DFT results

When a sheet of bismuth trisulfide (parallel-stacked bilayer, S on top of S) is calculated with r2SCAN+D3(BJ), the electron affinity is 5.20 eV.